When SnO(SO4) [C2/c] is calculated with hybrid DFT (HSE06), the computed band gap is 4.94 eV.